Task: estimate the r²SCAN result for the 24 Ga atoms in a-InGaZnO4 at a low density of 5.24 g/cm³ (non-defective cell, melt-quench realization 8) (remark: such values missed their lab check; a learned potential made the glass).
Answer: average magnitude of the ⁷¹Ga quadrupole coupling constant C_Q over all Ga atoms 13.9 MHz and mean absolute ⁷¹Ga quadrupolar coupling constant C_Q over the 23 sites coordinated by 4 O atoms 14.1 MHz